Q: What does r2SCAN give for SnSiTe3 (P-31m)?
A: The crystal density is 5.32 g cm⁻³, the E_compound − E_competing phases is -19 meV atom⁻¹, the E_coh is 3.13 eV atom⁻¹ and the D(EF) is 0.41 per eV per atom.

Q: What does r2SCAN give for TiMg2Sc2 (I4/mmm)?
A: The crystal density is 2.78 g cm⁻³, the E_compound − E_competing phases is 14 meV atom⁻¹, the E_coh is 3.25 eV atom⁻¹ and the D(EF) is 0.49 per eV per atom.

Task: estimate the r2SCAN+rVV10 result for MgAl2S4 (magnesium thioaluminate) (R-3m).
Answer: crystal density 2.39 g cm⁻³, E_compound − E_competing phases 38 meV atom⁻¹ and E_coh 4.46 eV atom⁻¹

Q: What does r2SCAN+rVV10 give for luzonite-type In0.25Ga0.75P (P-43m)?
A: The crystal density is 4.35 g cm⁻³, the E_compound − E_competing phases is 24 meV atom⁻¹ and the E_coh is 3.69 eV atom⁻¹.

Q: What does r2SCAN give for Rh6FeMg5 (Immm)?
A: The crystal density is 7.61 g cm⁻³, the E_compound − E_competing phases is 4 meV atom⁻¹, the E_coh is 4.27 eV atom⁻¹ and the D(EF) is 0.48 per eV per atom.

Task: estimate the r2SCAN result for Sn4CoLa2 (Amm2).
Answer: crystal density 7.25 g cm⁻³, E_compound − E_competing phases 6 meV atom⁻¹, E_coh 4.28 eV atom⁻¹ and D(EF) 0.40 per eV per atom

Task: estimate the r2SCAN result for Zr6ZnN4 (Cmcm).
Answer: crystal density 7.07 g cm⁻³, E_compound − E_competing phases 18 meV atom⁻¹, E_coh 6.49 eV atom⁻¹ and D(EF) 0.34 per eV per atom

Task: estimate the r2SCAN result for Ga4Sc4Y5 (I4/m).
Answer: crystal density 4.69 g cm⁻³, E_compound − E_competing phases 49 meV atom⁻¹, E_coh 4.18 eV atom⁻¹ and D(EF) 0.72 per eV per atom